DFT (PBEsol) run on Ta1 Te4 W1, 2D sheet finished: workfunction = 4.92 eV
DFT (PBEsol) run on Se4 V1 W1, 2D sheet finished: workfunction = 5.41 eV
rev-vdW-DF2 run on Mo1 Nb1 Te4, 2D sheet finished: workfunction = 5.01 eV
DFT (PBEsol) run on Ir1 O2, 2D sheet finished: workfunction = 6.28 eV